First-principles data

Task: estimate the r2SCAN+rVV10 result for the 119Sn Mössbauer spectrum of trigonal Sn₄AsTe₇ (P-3m1).
Answer: mean isomer shift against CaSnO3 or SnO2 2.70 mm/s

Task: estimate the r2SCAN result for the 119Sn Mössbauer spectrum of monoclinic Sr₃AuSn₃ (C2/m).
Answer: mean isomer shift against CaSnO3 or SnO2 1.98 mm/s

Q: What does r2SCAN give for the 119Sn Mössbauer spectrum of Ca3Co4Sn13 (Pm-3n)?
A: The mean isomer shift against CaSnO3 or SnO2 is 2.23 mm/s.

Task: estimate the r2SCAN result for the 119Sn Mössbauer spectrum of AuZnSn2 (R3m).
Answer: mean isomer shift against CaSnO3 or SnO2 2.68 mm/s

Task: estimate the r2SCAN result for the 119Sn Mössbauer spectrum of triclinic Y₂Sn₃ (P-1).
Answer: mean isomer shift against CaSnO3 or SnO2 2.07 mm/s

Task: estimate the r2SCAN result for the 119Sn Mössbauer spectrum of tetragonal CoPd₁₂Sn₃ (P4/mmm).
Answer: mean isomer shift against CaSnO3 or SnO2 1.68 mm/s

Q: What does r2SCAN give for the 119Sn Mössbauer spectrum of Ba2Rh4Sn3Sb (P-4m2)?
A: The mean isomer shift against CaSnO3 or SnO2 is 1.84 mm/s.

Task: estimate the r2SCAN result for the 119Sn Mössbauer spectrum of TaNbRh2Sn2 (Pm).
Answer: mean isomer shift against CaSnO3 or SnO2 1.43 mm/s

Task: estimate the r2SCAN result for the 119Sn Mössbauer spectrum of monoclinic Sr₂AlSn₃ (Cm).
Answer: mean isomer shift against CaSnO3 or SnO2 2.20 mm/s

Q: What does r2SCAN give for the 119Sn Mössbauer spectrum of tetragonal BaNiSn₃ (I4mm)?
A: The mean isomer shift against CaSnO3 or SnO2 is 2.21 mm/s.

Q: What does r2SCAN give for the 119Sn Mössbauer spectrum of hexagonal DyV₆Sn₆ (P6/mmm)?
A: The mean isomer shift against CaSnO3 or SnO2 is 1.79 mm/s.

Q: What does r2SCAN+rVV10 give for the 119Sn Mössbauer spectrum of monoclinic Sn₆As₂Te₃S (C2/m)?
A: The mean isomer shift against CaSnO3 or SnO2 is 3.15 mm/s.

Task: estimate the r2SCAN result for the 119Sn Mössbauer spectrum of orthorhombic Sr₂Ca₅Sn₃N₂ (Cmmm).
Answer: mean isomer shift against CaSnO3 or SnO2 1.93 mm/s

Q: What does r2SCAN+rVV10 give for the 119Sn Mössbauer spectrum of orthorhombic Ca₃Sn₂S₇ (Ima2)?
A: The mean isomer shift against CaSnO3 or SnO2 is 1.30 mm/s.

Q: What does r2SCAN give for the 119Sn Mössbauer spectrum of orthorhombic Sr₂CaSn₅ (Cmcm)?
A: The mean isomer shift against CaSnO3 or SnO2 is 2.25 mm/s.

Task: estimate the r2SCAN result for the 119Sn Mössbauer spectrum of tetragonal Sr₂Ni₃IrSn₄ (P-4m2).
Answer: mean isomer shift against CaSnO3 or SnO2 1.74 mm/s